Computed values

According to RPBE-D3(0) on r2SCAN+rVV10 geometries, one Ne atom on free-standing monolayer 1H-MoS2 with O in place of one S of the upper face (remark: r2SCAN+rVV10 missed its lab check on the few such cases measured) has an adsorption energy (in its physisorption well on the upper side, negative if bound) of -0.049 eV.

According to rev-vdW-DF2 on r2SCAN+rVV10 geometries, a single HF molecule on a suspended graphene membrane with one hydrogen-passivated pore (six atoms of one ring removed, 6 edge sites, one H per site) (remark: r2SCAN+rVV10 missed its lab check on the few such cases measured) has an adsorption energy E_ads in the physisorbed state (negative when bound) of -0.198 eV.

According to RPBE//r2SCAN+rVV10, the reaction GaCH3(g) → GaCH3* (adsorption of a growth species) on clean Si(001)-2×1 (2.36 nm² cell) (remark: not checked against measurements) has an energy of adsorption (negative when energetically favourable) of -1.63 eV.

At the rev-vdW-DF2 level, C adsorbed on Si-terminated TaSi2(10-12) (1.0 carbon atoms per square nanometre, energetically most favourable site) (remark: this method missed its lab check on pure metals) shows a ΔE_ads(C) vs. CH4(g) − 2 H2(g) (< 0 exothermic) of 1.87 eV.

According to RPBE-D3//r2SCAN+rVV10, AlCl3 adsorbed at the bare (110) facet of In0.5Ga0.5As (molecular adsorbate, areal density 0.69 nm⁻²) (remark: the same calculation in r2SCAN+rVV10 missed its lab check; the alloy is an ordered stand-in) has an adsorption energy relative to ½ Al2Cl6 of -1.30 eV.

According to rev-vdW-DF2 on r2SCAN+rVV10 geometries, a single HF molecule on a pristine freestanding hexagonal SiO2 bilayer (remark: r2SCAN+rVV10 missed its lab check on the few such cases measured) has an adsorption energy E_ads in the physisorbed state (negative when bound) of -0.195 eV and an adsorption energy in the well inside the pore (vs. free gas, negative if bound) of -0.30 eV.

At the RPBE-D3(0) on r2SCAN+rVV10 geometries level, one Ne atom on free-standing monolayer h-BN with a four-atom hole (one N and its three neighbours) whose 6 rim atoms are replaced by O (remark: r2SCAN+rVV10 missed its lab check on the few such cases measured) shows an adsorption energy E_ads in the physisorbed state (negative when bound) of -0.032 eV.

According to ωB97M-V//r2SCAN+rVV10, the reaction P2(g) → P2* (adsorption of a growth species) on clean Si(001)-2×1, with its top layer of As (2.36 nm² cell) (remark: not checked against measurements) has an energy of adsorption (negative when energetically favourable) of -0.29 eV.

According to r2SCAN+rVV10, one Ne atom on free-standing pristine monolayer 1T-HfS2 (remark: r2SCAN+rVV10 missed its lab check on the few such cases measured) has an adsorption energy E_ads in the physisorbed state (negative when bound) of -0.051 eV.

According to RPBE on rescaled rev-vdW-DF2 geometries, S/IrAl(110) (Al–Ir-terminated surface) (2.0 sulfur atoms per square nanometre, energetically most favourable site) (remark: the same calculation in rev-vdW-DF2 missed its lab check on pure metals) has an energy of adsorption per S atom from H2S gas with release of H2 gas (negative for an exothermic process) of -1.13 eV.

At the HSE06-D3//r2SCAN+rVV10 level, AlMe2Cl adsorbed on GaN(0001), with three Cl for every four top Ga atoms (molecular adsorbate, areal density 0.95 nm⁻²) (remark: not checked against measurements; the slab has an unscreened polarization field; at best metastable, as a reacted form is lower in r2SCAN+rVV10; a bond of the surface opens) shows a binding energy relative to ½ (Me2AlCl)2 in the gas phase (negative = more stable than the free molecule) of -0.18 eV.

According to rev-vdW-DF2, TiN(111) with 1 ML NH on the next N sites and adsorbed BH3 (molecular adsorbate, areal density 1.08 nm⁻²) (remark: not checked against measurements; an idealized termination; a bond of the surface opens) has an adsorption energy relative to ½ B2H6 of -0.29 eV.

At the rev-vdW-DF2 on r2SCAN+rVV10 geometries level, one H2O molecule on free-standing monolayer h-BN with a divacancy (remark: r2SCAN+rVV10 missed its lab check on the few such cases measured; the molecule can also react with the sheet) shows an adsorption energy E_ads in the physisorbed state (negative when bound) of -0.215 eV.

According to r2SCAN+rVV10, AlMe3 adsorbed on fluorinated bixbyite In2O3(111), with 3.4 bridging F per nm² (molecular adsorbate, areal density 0.56 nm⁻²) (remark: not checked against measurements; at best metastable, as a reacted form is lower in r2SCAN+rVV10) has an adsorption energy referenced to half a gas-phase Al2Me6 dimer of -1.51 eV.

At the RPBE-D3//r2SCAN+rVV10 level, AlCl3 on the Si0.5Ge0.5(100) surface bearing OH on Si and H on Ge of every dimer in the alternate-side configuration (molecular adsorbate, areal density 0.82 nm⁻²) (remark: not checked against measurements; one random arrangement of the alloy) shows an adsorption energy relative to ½ Al2Cl6 of -1.05 eV.

At the rev-vdW-DF2//r2SCAN+rVV10 level, AlMe2Cl adsorbed on fluorinated bixbyite Y2O3(111), with 9.3 F per nm² (molecular adsorbate, areal density 0.52 nm⁻²) (remark: not checked against measurements; one of several forms of this termination) shows a binding energy relative to ½ (Me2AlCl)2 in the gas phase (negative = more stable than the free molecule) of -1.62 eV.